crystal	space group	system	experimental value	theory	remark	result
β-germanium nitride(0001) surface	-	6.1 Å thick film	-	PET-OMAD-S (machine-learned potential)	-	surface energy 2.03 J/m2
TaNbO5	Cm	(010) surface, 3.8 Å film	-	DFT-PBEsol	-	mean distance to the nearest neighbour 1.852 Å; distance between the film's outermost nuclei 2.246 Å; shortest distance between two atoms 1.816 Å
cubic AgCuNiAl	F-43m, No. 216	neutral silver on the copper site, 32 atoms/cell	-	DFT-PBE	-	density of states within about 0.4 eV of the Fermi level 0.406 states/eV per atom
Pb3SnI8	P2/m	sheet, 1 layer	-	PBE+D3(BJ)	-	electron affinity 3.76 eV
wurtzite indium nitride(11-20) surface	-	5.4 Å thick film	-	DFT-PBE	-	ionization potential 5.19 eV
orthorhombic titanium orthosilicate(100) surface	Cmmm, No. 65	9.4 Å thick film	-	DFT-PBEsol	-	electron affinity 6.85 eV
monoclinic TaNbAl6(010) surface	C2/m, No. 12	7.7 Å thick film	-	PET-OMat-S (machine-learned potential)	-	surface energy 1.92 J/m2
rhombohedral GeSb2Se2Te2	R3m, No. 160	nanosheet, 1L nanosheet	-	DFT-HSE06	doubtful	electron affinity 4.01 eV
Tl3AsSeS2	Cm	-	-	PET-OMAD-S (machine-learned potential)	-	volume 26.5 Å³/atom
As2Se2S	-	nanosheet	-	DFT-r2SCAN	doubtful: it includes the strain energy of another functional's geometry	energy of mixing from As2Se3 and As2S3 as such sheets -3.162 meV/atom
face-centered tetragonal indium(101) surface	-	12.9 Å thick film	-	DFT-PBEsol	-	distance between the film's outermost nuclei 10.03 Å; shortest distance between two atoms 3.141 Å
3R-YCuO2	-	zinc substituting for copper, 1 of 7 replaced	undoped YCuO2 (phase not stated): optical gap = 3.5 eV	DFT-PBEsol	-	calculated widest gap near the Fermi level 1.701 eV; calculated gap between filled and empty levels 0.000 eV
tetragonal molybdenum diarsenide(100) surface	I4/mmm, No. 139	6.7 Å thick film	-	RPBE	doubtful: it includes the strain energy of another functional's geometry	surface energy 0.48 J/m2
rhombohedral GaAl6N7	R3m, No. 160	mercury substituting for aluminum (site 4 of 6), dopant: Hg, 16.7%	-	DFT-PBEsol	-	calculated gap between filled and empty levels 0.000 eV
monoclinic TaSbO5	Pm, No. 6	-	-	HSE06@PBE	-	calculated widest gap near the Fermi level 2.997 eV; calculated gap between filled and empty levels 2.997 eV
orthorhombic GeSiO4(100) surface	Pmn2_1, No. 31	5.6 Å thick film	-	DFT-PBEsol	-	mean distance to the nearest neighbour 1.725 Å; distance between the film's outermost nuclei 5.944 Å; shortest distance between two atoms 1.680 Å
cubic NiCu2	Fm-3m, No. 225	aluminum substituting for nickel, 1 of 8 replaced	-	DFT-PBE	doubtful: the moment doesn't fit the electron count, so bands are partly filled on this k-mesh	net spin moment of the cell 0.816 μB; largest spin moment on one atom 0.084 μB
monoclinic W4Mo(100) surface	C2/m, No. 12	6.4 Å thick film	-	MACE-MPA-0 (machine-learned potential)	-	surface energy 3.56 J/m2
orthorhombic PdNiGeSi	Pmc2_1, No. 26	-	-	DFT-PBEsol	-	density of states within about 0.4 eV of the Fermi level 0.287 states/eV per atom
tetragonal Hf2GeSiO8	I-4, No. 82	zirconium substituting for hafnium (site 2 of 2), 1 of 4 replaced	-	HSE06@PBE	-	calculated widest gap near the Fermi level 6.357 eV; calculated gap between filled and empty levels 6.357 eV
MnP-type palladium monosilicide	-	-	-	DFT (LDA)	-	density of states within about 0.2 eV of the Fermi level 0.239 states/eV per atom
monoclinic GeSi2N4(010) surface	P2_1/m, No. 11	7.5 Å thick film	-	DFT-PBE	-	electron affinity 4.87 eV
tetragonal ScAlTaVO8	I-4, No. 82	-	-	DFT-PBEsol	doubtful: the cell and its end members may not have kept one structure	energy of mixing from Sc2TaVO8 and Al2TaVO8 in the I-4 structure 66.66 meV/atom
MnP-type zirconium monotelluride(001) surface	Pnma, No. 62	10.6 Å thick film	-	WC	-	density of states within about 0.2 eV of the Fermi level 0.879 states/eV per atom